First-principles data

charge-compensated Y-doped tetragonal Hf0.5Zr0.5O2 (P42/nmc) with Y on 6.25% of cation sites and vacancies on 1.56% of O sites, clamped to the polar phase's (111) plane at -2% biaxial strain, in its own lowest orientation, one quasi-random Hf15Zr15Y2O63 cell
functional: r2SCAN+rVV10
remark: the tetragonal cell is distorted, and is tetragonal only on average
average QTAIM atomic charge of Y: 2.26 e
average QTAIM atomic charge of Hf: 2.73 e
average QTAIM atomic charge of Zr: 2.69 e
average QTAIM atomic charge of O: -1.36 e

gaseous GaMe(OEt), name: ethoxo(methyl)gallium
functional: ωB97M-V//ωB97X-D3(BJ)
E(cation//cation) − E(cation//neutral): -1.18 eV
energy change of the anion on relaxation from the neutral geometry: -0.40 eV

gas-phase reaction GaMe2(OiPr) + NH3 → GaMe2(NH2) + iPrOH
functional: r2SCAN-D4//PBE0-D3(BJ)
remark: not checked against measurements; the saddle lies below the separated products; the reactants first form a complex; the barrier from the reactants' complex may be much higher
one-step activation enthalpy at 298 K relative to the separated reactants: -28.1 kJ mol⁻¹

zinc-blende GeSi in No. 216, point defect Mn_Ge, ordered model, neutral, 3 unpaired electrons, 1e20 defects/cm³
functional: HSE06 (partly with r2SCAN force constants) + T-matrix and Boltzmann transport
remark: the same calculation in r2SCAN missed its lab check; leaves out scattering by the defect's spin or reorientation; rough, as its electronic state depends on the k-points; the real, disordered material conducts heat much less well
suppression of the phonon thermal conductivity at 300 K: 76 %
300 K thermal resistivity rise due to defects: 24 m K/kW

dissociation step *CH3CH(CH3)NCH → *CH3CH(CH3)N + *CH on the (110) facet of NiAl terminated by both Al and Ni
functional: rev-vdW-DF2
remark: this method missed its lab check
reaction barrier measured from the adsorbed reactant: 1.04 eV

bare Cu(111) versus amorphous SiO2 with 4.1 OH per nm², initial uptake of HfCl4 after the inhibitor 1,3-dimethylimidazol-2-ylidene (100 Pa; a layer with a one-molecule gap in each cell wherever it stays, which leaves SiO2 with none), precursor at 10 Pa
functional: transition-state theory on rev-vdW-DF2//r2SCAN+rVV10 (no better than guessing on published processes)
remark: this method missed its lab check on sticking probabilities; first steps on ideal surfaces, not a film's selectivity; one patch of a glass that a learned potential made; the limits are for a further step that takes 1 s or no time; the slab has a lower form; this approach missed its lab check on selectivity; uptake on Cu(111) is rough; uptake on SiO2 may be too high
lower bound on log10(r_uptake on Cu(111) / r_uptake on SiO2) at 150 °C: -8.5
lower bound on log10(r_uptake on Cu(111) / r_uptake on SiO2) at 250 °C: -9.5
lower bound on log10(r_uptake on Cu(111) / r_uptake on SiO2) at 350 °C: -9.9
upper limit of the log10 uptake-rate ratio Cu(111)/SiO2 at 150 °C: -0.9
upper limit of the log10 uptake-rate ratio Cu(111)/SiO2 at 250 °C: -1.1
upper limit of the log10 uptake-rate ratio Cu(111)/SiO2 at 350 °C: -0.8

Langmuir–Hinshelwood step MoOF4* + BH2* → MoOF3* + BH2F* on Mo(110)
functional: harmonic transition-state theory on rev-vdW-DF2
remark: this method missed its lab check on barriers
log10(kf/s⁻¹) at 200 °C, per site at unit coverages: 3.2
log10(kf/s⁻¹) at 300 °C, per site at unit coverages: 4.9
log10(kf/s⁻¹) at 400 °C, per site at unit coverages: 6.1
log₁₀(k_−1/s⁻¹), reverse step, per site with θ = 1 for each reacting adsorbate, T = 300 °C: 2.3

isolated Ru adatom on 2 ML of pseudomorphic Ta on W(110)
functional: RPBE
remark: not checked against measurements; the added element's arrangement is assumed
Ea for hopping along the fast-diffusion direction: 0.613 eV

KNb4O6 in No. 123, r2SCAN structure
functional: PBEsol + Boltzmann transport with a constant mean free path
remark: not checked against measurements
transverse Lorentz-force magnetoresistance Δρ/ρ (mean over three axes, B × MFP = 100 T nm): 0.54 %
transverse Lorentz-force magnetoresistance Δρ/ρ (mean over three axes, B × MFP = 1000 T nm): 24 %
orbital LMR at B × MFP = 100 T nm (mean of three axes): 0.16 %
orbital LMR at B × MFP = 1000 T nm (mean of three axes): 5.1 %

YAu2 in No. 139, r2SCAN structure
functional: DFT (r2SCAN)
product of bulk resistivity and electron mean free path for current along a, with constant mean free path: 17.2 ×10⁻¹⁶ Ω m²
resistivity–mean free path product for transport along c, constant-λ approximation: 13.8 ×10⁻¹⁶ Ω m²
ρλ product (constant mean free path, from the direction-averaged conductivity): 15.9 ×10⁻¹⁶ Ω m²

gas-phase dissociative electron attachment e⁻ + (SiMe2O)3 → C5H15O3Si3 (SMILES C[Si]1O[Si](C)(C)O[Si](C)(C)O1) + CH3⁻, parent molecule: hexamethylcyclotrisiloxane
functional: ωB97M-V//ωB97X-D3(BJ)
remark: not checked against measurements
minimum energy thermochemically required for the reaction at 0 K: 4.12 eV

bare Cu(111), reaction Hf(MeCp)2Me(OMe) → Hf(MeCp)2(OMe)* + Me* (Hf(MeCp)2Me(OMe) = methoxo(methyl)bis(methylcyclopentadienyl)hafnium) at a full inhibitor layer of acetic acid (bound by AcOH → C2H3O2* + ½ H2; 6.7 per nm²), less one molecule per cell,, 1.48 nm² cell, gas at 10 Pa
functional: transition-state theory on optB88-vdW//r2SCAN+rVV10
remark: not checked against measurements; a product has no bond to the surface, and might desorb; an unconfirmed saddle; the inhibitors move aside, over an unknown barrier; the product can fall back, so it assumes a further step that takes 1 s; with estimated vibrations
base-10 logarithm of the per-site net rate in s⁻¹ at 150 °C, assuming no competing reactions: -20.2
base-10 logarithm of the per-site net rate in s⁻¹ at 250 °C, assuming no competing reactions: -19.3
base-10 logarithm of the per-site net rate in s⁻¹ at 350 °C, assuming no competing reactions: -18.6

monoclinic P21/c ZrO2 co-doped with Gd (6.25%) and Ta (6.25%) on the cation sublattice, stress-free, one quasi-random Zr28Gd2Ta2O64 cell
functional: DFT-LDA
remark: not checked against measurements
energy referenced to the polar Pca21 structure: -31.4 meV per formula unit

hydroxylated (-111) face of monoclinic-phase ZrO2 bearing 4.5 bridging OH groups per square nanometer, C atom (in C5H7O2; bonded to 3 H and C; one of 2 alike) of reacted acetylacetone (enol) (split into C5H7O2 (on Zr) and H (on O)), coverage 0.75 per nm²
functional: r2SCAN ΔSCF on r2SCAN+rVV10 geometries
remark: its lab check passed, but had no case like this; other products may be lower
EB(C 1s) (adsorbate-free surface E_vac = 0, calibrated to one experimental line): 289.85 eV

amorphous oxide with a metal composition of In:Ga:Zn = 2:1:1, In atom (with a share of the trapped electrons; neighbours O at 2.15, 2.20 and 2.36 Å; nearest metal Ga at 2.71 Å; 1.49 Å from the defect) at an O vacancy (charge 0; the missing O was bonded to 1 In and 2 Ga; nearest metals In at 1.5 Å, Ga at 1.7 Å, Ga at 2.8 Å, Zn at 3.2 Å and Zn at 3.3 Å)
functional: HSE06 ΔSCF on r2SCAN geometries
remark: not checked against measurements; a learned potential made the glass
In 3d core-level shift (CLS) from the mean In binding energy in the pristine film: -0.17 eV

dried amorphous SiO2, with strained, exposed Si and 1.4 free OH per nm², reaction SiH4 → SiH3* + H* (opening one of the surface's Si-O bonds), 1.45 nm² cell
functional: rev-vdW-DF2//r2SCAN+rVV10
remark: not checked against measurements; one patch of a glass that a learned potential made; the slab has a lower form
adsorbed-product state energy with respect to the isolated reactants: -1.40 eV

initially bare TiN(100), after replacing 8.4 N per nm² by 3 F each, 0.71 nm² cell
functional: r2SCAN+rVV10
remark: a rebuilt layer, which a real surface needn't reach
average Bader atomic charge before the modification, for lifted surface Ti bonded to 5 of the added F: 1.84 e
Bader charge after modification (mean), lifted surface Ti bonded to 5 added F: 2.06 e

Cu2O(100) with 5.6 bridging OH per 100 Å² (model for the native oxide on copper), reaction HfCl4 → HfCl3* + Cl* at a full inhibitor layer of butanethiol (bound by BuSH + OH* → C4H9S* + H2O; 5.6 per nm²), less one molecule per cell,, 1.43 nm² cell, gas at 10 Pa
functional: transition-state theory on optB88-vdW//r2SCAN+rVV10
remark: not checked against measurements; from a constrained structure, not a true saddle; the top may be a constrained point on the way into the layer; with estimated vibrations
log10 of the rate constant from the adsorbed state in s⁻¹ at 250 °C: 2.8

aqueous oxidation of the Si-As bond of SiH2(OH)-AsH2 (a cluster model of arsenic-doped silicon) by HO2⁻, 3 further explicit waters, etchant at 1 mol/L, multistep oxidation
functional: r2SCAN-D4/SMD//B3LYP-D4
remark: this method missed its lab check
Gibbs free energy of the reactant complex relative to the separated reactants at 25 °C: -16.0 kJ mol⁻¹
activation free energy from the separated reactants to the first transition state (Si–O bond formation) at 25 °C: 22.1 kJ mol⁻¹
Gibbs free energy of the intermediate (adduct) relative to the separated reactants at 25 °C: -9.1 kJ mol⁻¹
Gibbs free energy change from the free reactants to the second transition state (As–O bond forms as the Si–As and O–O bonds break and hydrogen is transferred) at 25 °C: -5.3 kJ mol⁻¹
G(product complex) − G(separated reactants) at 25 °C: -378.4 kJ mol⁻¹

amorphous oxide with a metal composition of In:Ga:Zn = 1:3:2, O atom (neighbours Ga at 1.91 Å (which has 3 O), Ga at 2.00 Å (5 O), Zn at 2.05 Å (4 O), Zn at 2.17 Å (4 O); 3.16 Å from the defect) at an O vacancy (charge +1; the missing O was bonded to 1 In, 1 Ga and 2 Zn; nearest metals Ga at 1.6 Å, Zn at 1.9 Å, Zn at 2.3 Å, In at 2.7 Å and Ga at 3.5 Å)
functional: HSE06 on r2SCAN geometries
remark: a learned potential made the glass; this form is never the stable one in HSE06
s-channel spin population in the atom's projector augmented-wave sphere: 0.005 electrons
p component of the local spin magnetization in the PAW sphere: 0.049 electrons

amorphous WO3 with 4.1 OH/nm² (model of the native oxide on W), MoF6 adsorbed, 1.46 nm² cell
functional: transition-state theory on r2SCAN+rVV10
remark: not checked against measurements; one patch of a glass that a learned potential made
Arrhenius parameter Ea of molecular desorption at 250 °C: 0.41 eV
log10 of the prefactor of molecular desorption in s⁻¹ at 250 °C: 15.2
log10(k_des/s⁻¹) for molecular desorption at 150 °C: 10.3
log10(k_des/s⁻¹) for molecular desorption at 250 °C: 11.3
log10(k_des/s⁻¹) for molecular desorption at 350 °C: 11.9
log10(k_des/s⁻¹) for molecular desorption at 450 °C: 12.3

AlMe3 adsorbed on fluorinated bixbyite Y2O3(111), with 3.1 bridging F per nm², coverage 0.52 per nm², intact
functional: r2SCAN+rVV10
remark: not checked against measurements; counts from the monomer, though the vapour can be largely dimers
Ead (negative values indicate attraction to the surface): -2.56 eV

atomic P adlayer on Si-terminated Mo5Si3(110), 1.01 nm² cell
functional: rev-vdW-DF2
eΦ at an adsorbate coverage of 15.9 per nm²: 4.81 eV
mean Bader partial charge summed over each adsorbate, at 15.9 adsorbates per square nanometer: -0.24 e
eΦ at an adsorbate coverage of 16.9 per nm²: 4.70 eV
mean Bader partial charge summed over each adsorbate, at 16.9 adsorbates per square nanometer: -0.20 e
eΦ at an adsorbate coverage of 17.9 per nm²: 4.63 eV
mean Bader partial charge summed over each adsorbate, at 17.9 adsorbates per square nanometer: -0.21 e

amorphous oxide with a metal composition of In:Ga:Zn = 5:1:3, In atom (neighbours O at 2.12, 2.19, 2.21, 2.26 and 2.26 Å; nearest metal In at 3.11 Å; 2.02 Å from the defect) with the most spin in its sphere at an O vacancy (charge +1; the missing O was bonded to 4 In; nearest metals In at 2.0 Å, In at 2.0 Å, In at 2.3 Å, In at 3.6 Å and In at 3.7 Å)
functional: DFT (r2SCAN)
remark: not checked against measurements; a learned potential made the glass; it may ionize in a larger cell; this method's Ga and In couplings were 30 to 70% too small in two measured radicals; the isotropic part lacks core polarization; this form is never the stable one in HSE06
¹¹⁵In Fermi contact hyperfine coupling: 1451 MHz
principal ¹¹⁵In hyperfine coupling constant of least magnitude: 1407 MHz
principal ¹¹⁵In hyperfine coupling constant of intermediate magnitude: 1409 MHz
largest-magnitude principal value of the ¹¹⁵In hyperfine tensor: 1537 MHz